DFT results

formula  system  method  remark  E_seg at the most stable site (reference: most stable site in bulk Cu, negative = bound) [eV]
ruthenium-containing Σ = 7 (321)[1̄11] symmetrical tilt boundary in face-centred cubic Cu  areal solute density 1.05 atoms/nm²  RPBE  the same calculation in r2SCAN missed its lab check  -0.03